Relaxed structures from a DFT study of a free-standing (-111) film of 6 cation layers cut from monoclinic (P21/c) HfO2; 2×1 cell, bare, doped with 2 La for Hf and 1 O vacancy per 87 Å² cell

They can include metastable forms, forms that only their symmetry keeps from distorting, and reference structures, such as a clean host or a free molecule. Many lattices were held, and may come from another functional. Learned potentials proposed many of the starting structures, and made any amorphous part.

A film (46 Hf, 2 La and 95 O atoms), relaxed in r2SCAN+rVV10:
143
Lattice="13.3856 0 0 3.2212 6.5086 0 0 0 32.3" pbc="T T F"
O 8.499 4.328 7.027
O 15.238 4.317 6.998
O 12.266 3.466 7.422
O 5.575 3.462 7.478
O 0.362 0.107 7.554
O 7.011 0.123 7.569
O 10.12 2.275 7.835
O 3.439 2.27 7.88
Hf 3.604 4.4 7.894
Hf 10.267 4.389 7.897
Hf 12.118 1.519 8.128
Hf 5.416 1.515 8.207
O 13.978 6.439 8.202
O 7.294 6.435 8.295
Hf 8.814 0.811 8.427
Hf 13.874 4.382 8.417
Hf 2.131 0.814 8.463
Hf 7.175 4.374 8.48
O 14.066 2.254 8.906
O 7.347 2.235 8.976
O 11.859 5.33 9.13
O 5.181 5.342 9.18
O 2.435 4.45 9.502
O 9.12 4.397 9.522
O 11.87 1.893 10.076
O 5.147 1.869 10.182
O 9.109 1.062 10.443
O 2.404 1.141 10.514
O 13.615 4.199 10.684
O 6.89 4.173 10.774
Hf 13.825 2.052 11.03
Hf 7.103 1.968 11.074
O 3.466 6.496 11.13
O 10.11 6.454 11.147
Hf 12.115 5.575 11.234
Hf 5.385 5.572 11.288
Hf 8.808 4.893 11.504
Hf 15.562 4.94 11.461
Hf 10.622 2.022 11.69
O 4.133 4.022 11.716
Hf 3.867 2.003 11.784
O 10.817 4.088 11.785
O 14.118 6.346 11.967
O 8.665 2.831 12.116
O 7.281 6.368 12.054
O 1.911 2.953 12.266
O 12.587 2.195 12.59
O 5.881 2.004 12.801
O 11.985 6.426 13.134
O 5.105 6.04 13.323
O 8.737 5.024 13.602
O 15.728 5.256 13.684
O 10.554 1.763 13.751
O 3.506 1.833 13.901
Hf 6.986 6.03 14.208
Hf 13.819 6.22 14.155
O 13.473 4.206 14.377
Hf 2.034 3.284 14.484
O 6.604 4.04 14.461
Hf 12.297 2.528 14.64
La 8.649 2.767 14.566
Hf 5.268 2.596 14.716
La 10.481 5.909 14.731
O 14.209 1.692 14.775
Hf 3.836 6.179 14.933
O 3.937 4 15.272
O 5.31 0.631 15.42
O 10.773 3.734 15.352
O 12.063 0.551 15.458
O 9.27 0.228 15.737
O 5.752 6.278 15.829
O 1.861 3.6 16.506
O 8.581 3.685 16.618
O 5.811 2.809 16.826
O 12.528 2.794 16.903
O 3.598 5.927 17.086
O 10.323 5.908 17.18
Hf 3.781 3.751 17.443
O 3.636 1.723 17.543
Hf 10.508 3.729 17.477
Hf 5.583 0.806 17.652
Hf 12.264 0.827 17.67
O 10.351 1.729 17.686
Hf 2.345 0.149 17.833
Hf 9.04 0.156 17.807
O 14.162 5.759 17.842
O 7.484 5.791 17.967
Hf 13.976 3.734 18.108
Hf 7.29 3.754 18.137
O 0.856 1.549 18.428
O 7.54 1.583 18.403
O 5.317 4.644 18.617
O 12.048 4.652 18.634
O 2.518 3.892 18.996
O 9.206 3.873 19.05
O 12.089 1.133 19.685
O 5.389 1.183 19.659
O 2.576 0.417 20.034
O 9.265 0.424 20.022
O 7.047 3.494 20.276
O 13.757 3.487 20.256
Hf 7.312 1.321 20.533
Hf 14.004 1.311 20.548
O 3.632 5.805 20.715
O 10.325 5.817 20.721
Hf 5.562 4.906 20.828
Hf 12.258 4.91 20.819
Hf 2.321 4.272 21.031
Hf 9.017 4.277 21.04
O 4.26 3.338 21.089
O 10.966 3.338 21.097
Hf 4.092 1.298 21.242
Hf 10.777 1.301 21.244
O 14.198 5.644 21.565
O 7.51 5.65 21.574
O 2.108 2.22 21.793
O 8.799 2.222 21.795
O 6.035 1.51 22.163
O 12.726 1.51 22.171
O 5.335 5.29 22.811
O 12.028 5.293 22.81
O 2.549 4.475 23.144
O 9.244 4.474 23.161
O 3.843 1.054 23.347
O 10.534 1.05 23.346
Hf 2.389 2.491 23.844
Hf 9.083 2.49 23.847
Hf 7.251 5.425 23.874
Hf 13.94 5.424 23.87
Hf 5.792 1.786 24.127
Hf 12.484 1.785 24.132
O 7.162 3.37 24.144
O 13.856 3.37 24.144
O 1.085 1.001 24.36
O 7.777 1.001 24.361
Hf 4.143 5.404 24.409
Hf 10.838 5.405 24.408
O 4.166 3.183 24.739
O 10.864 3.177 24.742
O 8.855 6.357 24.859
O 15.549 6.351 24.856
O 5.896 5.51 25.302
O 12.591 5.509 25.302
